## ordered PdNiGe0.5Si0.5 (#99)
PET-OMat-S (machine-learned potential) results
C44: 56.35 GPa
Voigt-Reuss-Hill Poisson ratio ν_VRH: 0.356
longitudinal sound velocity vl (polycrystalline): 5.206 km s⁻¹
aggregate shear-wave velocity VS: 2.460 km s⁻¹
θD from elastic constants: 347.5 K

## MoNi7 (#187)
SevenNet-l3i5 (machine-learned potential) results
C44: 56.45 GPa
Voigt-Reuss-Hill Poisson ratio ν_VRH: 0.367
longitudinal sound velocity vl (polycrystalline): 5.770 km s⁻¹
aggregate shear-wave velocity VS: 2.646 km s⁻¹
θD from elastic constants: 395.8 K

## MgTaAg6 (#123), on the lattice of MgTaPd6
SevenNet-0 (machine-learned potential) results
C44: 47.34 GPa
Voigt-Reuss-Hill Poisson ratio ν_VRH: 0.415
longitudinal sound velocity vl (polycrystalline): 4.636 km s⁻¹
aggregate shear-wave velocity VS: 1.767 km s⁻¹
θD from elastic constants: 238.2 K

## TaMnIr6 (#123)
MACE-MPA-0 (machine-learned potential) results
C44: 230.3 GPa
Voigt-Reuss-Hill Poisson ratio ν_VRH: 0.253
longitudinal sound velocity vl (polycrystalline): 5.499 km s⁻¹
aggregate shear-wave velocity VS: 3.162 km s⁻¹
θD from elastic constants: 426.5 K